Within r2SCAN meta-GGA, YZr2In in #123 is found to have a CIELAB lightness L* of 82, an a* (CIELAB colour) of 1, a b* (CIELAB color) of 8 and a C*ab of 8.

Within r2SCAN meta-GGA, La9Ga4 in #87 is found to have a volume of 30.8 Å³/atom.

LaCeBe26 in #209 was studied in r2SCAN meta-GGA, where its formation energy equals -0.15 eV atom⁻¹.

Within r²SCAN+rVV10 shifted to the HSE06 gap, C18H32N8O2 in #2 is found to have a direct optical absorption onset E_onset at 1 μm⁻¹ of 4.38 eV, a calculated offset of the absorption onset above the band gap of 0.75 eV, a direct optical absorption onset E_onset at 10 μm⁻¹ of 4.46 eV, an α_direct at λ = 589 nm of 0.00 per μm and an ideal PCE at 0.5 μm absorber thickness (direct transitions only) of 0.1 %.

Within r2SCAN meta-GGA, FeRh4Ga5 in #123 is found to have a ρλ product along the least favorable axis of 33.5 ×10⁻¹⁶ Ω m².

Within r²SCAN+U, K3UBr6 in P21/c is found to have a formation energy of -1.93 eV atom⁻¹.

Ba2ScInSe5 in #36 was studied in r²SCAN+rVV10, where its effective mass of electrons equals 0.41 m0.

Within r²SCAN+rVV10, NaHoCl4 in P2/c (remark: 4f levels left out) is found to have an energy above hull (E_hull) of 9 meV/atom and a ρ of 3.46 g cm⁻³.

Within r2SCAN meta-GGA, Sr2IrIn8 in #123 is found to have a volume of 25.7 Å³/atom.

Y2Sc3Sn2 in #12 was studied in r2SCAN meta-GGA, where its magnitude of the Sc spin magnetic moment with spin-orbit coupling equals 0.35 μB.

Ca5Po4Se in #71 was studied in HSE06 hybrid DFT, where its calculated electronic band gap equals 2.01 eV.

LiPaBr4 in #12 was studied in r²SCAN+rVV10, where its magnitude of the Pa spin magnetic moment with spin-orbit coupling equals 1.38 μB and its net spin magnetic moment including spin–orbit interaction equals 1.94 μB per formula unit.